Calculated properties

Crystal, Symmetry, System, Functional, Remark, Result
"TiN(111), with a full layer of O in the places of the next N, and H on one O in three", -, "C atom (in C6H19N2Si, which has no bond to the surface; bonded to 3 H and N; C-N 1.46 Å) of reacted SiMe2(NMe2)2 (turned into C6H19N2Si (with H from the slab, with no bond to the surface)), coverage 1.08 per nm²", r²SCAN ΔSCF on r²SCAN+rVV10 geometries, "not checked against measurements; an idealized termination; other products may be lower; the hole is probably overscreened in this small cell; a charge-transfer final state, so the main line may lie higher", work-function-corrected C 1s BE shift (adsorbate-free surface Φ added) relative to C bonded to 3 H and N in gas-phase Me2Si(NMe2)2 -0.36 eV
zirconium, P63/mmc, dissolved Zn, optB86b-vdW on r²SCAN geometries, the same calculation in r2SCAN missed its lab check; this route is in doubt, "equilibrium Ea for interstitial diffusion, from the ground-state site 2.14 eV"